Simulation summary

Compound  Case  Functional  Remark  log₁₀ of the second-order rate constant (cm³ molecule⁻¹ s⁻¹) in the infinite-pressure limit at 100 °C  log₁₀ of the second-order rate constant (cm³ molecule⁻¹ s⁻¹) in the infinite-pressure limit at 200 °C  log₁₀ of the second-order rate constant (cm³ molecule⁻¹ s⁻¹) in the infinite-pressure limit at 300 °C  log₁₀ of the second-order rate constant (cm³ molecule⁻¹ s⁻¹) in the infinite-pressure limit at 400 °C
ligand redistribution WCl6(g) + Al(C2H5)3(g) → W(C2H5)Cl5(g) + Al(C2H5)2Cl(g)  -  transition-state theory with Eckart tunneling on PBE0-D3(BJ)//ωB97X-D3(BJ)  not checked against measurements  -24.0  -22.3  -21.1  -20.2
ligand redistribution BBr3(g) + AlH3(g) → BHBr2(g) + AlH2Br(g)  -  transition-state theory with Eckart tunneling on PW6B95-D3(BJ)//ωB97X-D3(BJ)  not checked against measurements; in ωB97M-V at 300 °C it's limited by collisions, so only an upper bound; overstated, as the saddle lies below the reactants  -9.4  -9.3  -9.3  -9.2
gas-phase ligand exchange Si(CH3)3(N(CH3)2) + AlCl3 → SiCl(CH3)3 + Al(N(CH3)2)Cl2  -  transition-state theory with Eckart tunneling on ωB97M-V//ωB97X-D3(BJ)  not checked against measurements; overstated, as the saddle lies below the reactants; the pair may be trapped as a complex  -15.2  -15.4  -15.6  -15.7
the gas-phase reaction Hf(MeCp)2(CH3)2 + Si(OH)2(OSiH3)2 → Hf(OSi(OH)(OSiH3)2)(MeCp)(CH3)2 + MeCpH  second reactant: a molecular model of a geminal silanol; surface modeled: silica; MeCpH: 1-methylcyclopentadiene  transition-state theory with Eckart tunneling on PBE0-D3(BJ)//ωB97X-D3(BJ)  not checked against measurements; part of the path wasn't followed, so the barrier may be higher  -22.5  -21.5  -20.8  -20.3
homogeneous gas-phase protolytic reaction between SiCl4 and HN(CH3)2 producing SiCl3N(CH3)2 and HCl  -  transition-state theory with Eckart tunneling on PBE0-D3(BJ)//ωB97X-D3(BJ)  the same calculation in ωB97M-V missed its lab check on rates  -18.9  -18.0  -17.4  -16.9
gas-phase abstraction Ru(cymene)(tmm) + H → Ru(cyclo[C(CH(CH3)2)CHCHC(CH2)CHCH])(tmm) + H2  cymene: p-cymene, tmm: trimethylenemethane  transition-state theory with Eckart tunneling on PW6B95-D3(BJ)//ωB97X-D3(BJ)  not checked against measurements  -13.1  -12.7  -12.4  -12.2
gas-phase oxidative addition Rh(Me-amd)(CO)2 + H2 → RhH2(Me-amd)(CO)2  Me-amd: N,N'-dimethylacetamidinate  transition-state theory with Eckart tunneling on r2SCAN-D4//ωB97X-D3(BJ)  the same calculation in ωB97M-V missed its lab check on rates; may be far slower at low pressure  -22.3  -20.1  -18.6  -17.6
gas-phase CH3OH activation by Ru(CO)4 through oxidative addition to yield RuH(CH3O)(CO)4  -  transition-state theory with Eckart tunneling on r2SCAN-D4//ωB97X-D3(BJ)  the same calculation in ωB97M-V missed its lab check on rates; may be far slower at low pressure  -21.7  -20.2  -19.2  -18.5
ligand redistribution SiH2Cl2(g) + BH3(g) → SiH3Cl(g) + BH2Cl(g)  -  transition-state theory with Eckart tunneling on ωB97M-V//ωB97X-D3(BJ)  not checked against measurements  -20.0  -18.6  -17.7  -17.0
ligand redistribution GeCl4(g) + AlI3(g) → GeCl3I(g) + AlClI2(g)  -  transition-state theory with Eckart tunneling on PBE0-D3(BJ)//ωB97X-D3(BJ)  not checked against measurements  -18.9  -18.1  -17.6  -17.2
gas-phase reaction HfCpCl3 + Si(CH3)(OSiH3)3 → Hf(CH3)Cl3 + Si(OSiH3)3(cyclo[CHCHCHCHCH])  second reactant: a molecular model of a methyl; surface modeled: a low-k organosilicate  transition-state theory with Eckart tunneling on r2SCAN-D4//ωB97X-D3(BJ)  not checked against measurements; another of the model's groups binds in the highest saddle, which may lie too low; part of the path wasn't followed, so the barrier may be higher  -50.1  -43.3  -38.7  -35.5
gas-phase reaction Al(CH3CH(CH3)O)(CH3)2 + SiH(OSiH3)3 → AlH(CH3CH(CH3)O)(CH3) + Si(CH3)(OSiH3)3  second reactant: a molecular model of a hydride; surface modeled: silica  transition-state theory with Eckart tunneling on PW6B95-D3(BJ)//ωB97X-D3(BJ)  not checked against measurements  -29.0  -26.6  -25.0  -23.8
gas-phase reaction MoCl5 + cyclo[OSiH2OSiH2] → Mo(OSiH2OSiH2Cl)Cl4  second reactant: a molecular model of a siloxane ring of two Si; surface modeled: silica  transition-state theory with Eckart tunneling on ωB97M-V//ωB97X-D3(BJ)  not checked against measurements; overstated, as the saddle lies below the reactants  -10.0  -10.9  -11.6  -12.0
homogeneous gas reaction ScCl3 + SiH3 → ScCl2 + SiH3Cl (abstraction route)  -  transition-state theory with Eckart tunneling on ωB97M-V//ωB97X-D3(BJ)  not checked against measurements; in ωB97M-V at 300 °C it's limited by the products' separation, so only an upper bound; overstated, as the saddle lies below the reactants  -13.4  -12.6  -12.2  -12.0
gas-phase abstraction Si(CH3)3(N(CH3)2) + H → Si(CH3)3(N(CH2)(CH3)) + H2  -  transition-state theory with Eckart tunneling on ωB97M-V//ωB97X-D3(BJ)  -  -12.4  -12.0  -11.8  -11.5
gas-phase ligand exchange Cu(iPr-amd) + BH3 → CuH + BH2N(C(CH3)(NCH(CH3)2))(CH(CH3)2)  iPr-amd: N,N'-diisopropylacetamidinate  transition-state theory with Eckart tunneling on PBE0-D3(BJ)//ωB97X-D3(BJ)  not checked against measurements; in ωB97M-V at 300 °C it's limited by collisions, so only an upper bound; overstated, as the saddle lies below the reactants; the pair may be trapped as a complex  -9.2  -9.2  -9.1  -9.1